[r2SCAN] NbO (space group Pm-3m), Mg substituting for Nb, 1 in 12: density of states within about 0.4 eV of the Fermi energy = 0.327 states/eV per atom
[r2SCAN] Ta3Si5Ge (space group C2): density of states within about 0.4 eV of the Fermi energy = 0.279 states/eV per atom, Hill-averaged shear modulus G_H = 148.1 GPa, Young's modulus (Voigt–Reuss–Hill average) = 352.9 GPa, enthalpy of mixing ΔH_mix from the P6422 end members TaSi₂ and TaGe₂ = 12.00 meV atom⁻¹, Poisson's ratio (Voigt–Reuss–Hill average) = 0.191, isotropic aggregate V_P = 6.389 km s⁻¹
[BEEF-vdW] ZrTiMoCu (space group F4̄3m): density of states within about 0.4 eV of the Fermi energy = 0.809 states/eV per atom
[HSE06] TiNb4TaC6 (space group P1), neutral Nb vacancy (site 1 of 4), 36-atom cell: density of states within about 0.4 eV of the Fermi energy = 0.238 states/eV per atom
[LDA] Pt₂AuPd₅ (space group I4/mmm): density of states within about 0.4 eV of the Fermi energy = 1.512 states/eV per atom
[vdW-DF2] Hf₃Zr₉O₄ (space group R32), sulfur substitutional on oxygen (next to 3 Hf and 3 Zr), 1 in 8: density of states within about 0.4 eV of the Fermi energy = 0.636 states/eV per atom
[mBEEF] Ti4MnSe8 (space group R-3m), Pb substituting for Ti (site 2 of 2), 1 in 16: density of states within about 0.4 eV of the Fermi energy = 0.316 states/eV per atom, largest atomic spin magnetic moment = 4.414 μ_B
[r2SCAN] Fe₅Co₆Ga (space group Immm), neutral iron-on-cobalt antisite defect (next to 6 Co, 6 Fe and 2 Ga), 24-atom cell: density of states within about 0.4 eV of the Fermi energy = 0.314 states/eV per atom, spin polarisation in the vicinity of the Fermi level = -6.17 %, total spin magnetic moment of the cell = 49.05 μ_B, largest atomic spin magnetic moment = 3.063 μ_B